With HSE03, we obtain for GeSi2 (11-20) in P3m1 (H-terminated 5.9 Å slab) a conduction band minimum below the vacuum level of 3.11 eV.
Calculations on V2Ti2SiGe3 in Fmm2 with PBE yield an electronic DOS in a window of about ±0.4 eV centered on the Fermi energy of 0.685 states/eV per atom.
With LDA, we obtain for SnMgSSe in R3m a lattice parameter along the a axis of 3.918 Å, a length of lattice vector c of 19.45 Å, a density of 4.894 g cm⁻³, an avg. NN distance rNN of 2.714 Å and a shortest nearest-neighbor distance of 2.608 Å.
Experiment gives MgSiO3 (Ca-poor pyroxene) a shear modulus of 76 GPa. Experiment gives MgSiO3 (enstatite, Pbca) a Debye temperature of 731 K (from elastic constants, from room-temperature mean sound velocity). Experiment gives MgSiO3 (orthorhombic) a Poisson's ratio of 0.216 (single crystal, 298 K, Hill average from single-crystal elastic constants, Brillouin scattering). Experiment gives MgSiO3 (perovskite, Pnma) a longitudinal speed of sound of 10.94 km/s (298 K) and a transverse speed of sound of 6.7 km/s (isotropic aggregate value). Experiment gives MgSiO3 (phase not stated) a Young's modulus of 90 GPa (ceramic). Calculations on MgSiO3 in C2/m with SevenNet-0+D3(BJ) (machine-learned potential) yield a G_Hill of 81.97 GPa, a Hill Young's modulus EH of 199.7 GPa, a polycrystalline Poisson's ratio ν (Hill average) of 0.218, a vL (polycrystal) of 8.265 km/s, a transverse wave speed cT in a polycrystalline solid of 4.964 km/s and a θD from the mean sound velocity of 758.2 K.